When WSi2 [Fm-3m] is calculated with DFT (PBEsol), the mean Fermi velocity ⟨vF⟩ is 4.849 10⁵ m/s. When tetragonal SrSnO3 (+1.5% biaxial strain in the (100) plane) is calculated with DFT (PBEsol), the energy relative to the unstrained structure is 4.848 meV per atom and the direction-averaged in-plane stress σip (positive for tension) is 4.035 GPa.